Calculated properties

r2SCAN predicts that tetragonal HfTaCo2Ir2Zn2 (P-4m2) has a volume per atom of 14.4 Å3/atom. r2SCAN predicts that tetragonal La2ZnO2 (I4/mmm) has a volume per atom of 21.9 Å3/atom.